First-principles data

* Ag3In4Sb (Pm): MACE-MPA-0 (machine-learned potential) E_form 0.01 eV/atom
* hexagonal C2WZr (P-6m2, no. 187): PBE density of states within about 0.2 eV of the Fermi energy 0.171 states/eV per atom, ⟨v_F⟩ 5.071 10⁵ m/s